- CuPd6AuSn4 (P-3m1), (10-10) face, film thickness 3.9 Å: HSE E_vac − E_F 4.52 eV
- YZrGe (P4/nmm), (100) face, film thickness 16.5 Å: HSE12s E_vac − E_F 3.58 eV
- HfCoSi (Pnma), (001) face, film thickness 7.0 Å: HISS E_vac − E_F 3.75 eV
- CaTaGe (P4/nmm), (101) face, film thickness 7.2 Å: r²SCAN E_vac − E_F 2.32 eV
- ZrTaIr2 (P4/mmm), (110) face, film thickness 8.4 Å: GGA-PBEsol E_vac − E_F 4.25 eV
- NbCoAl (Pnma), (100) face, film thickness 12.1 Å: GGA-PBEsol E_vac − E_F 4.38 eV
- Zr3In (P63/mmc), (0001) face, film thickness 10.3 Å: vdW-DF3-opt2 E_vac − E_F 4.24 eV
- BaPbI, neutral I vacancy defect in a sheet, 24 atoms/cell: SOGGA (remark: doubtful) E_vac − E_F 3.75 eV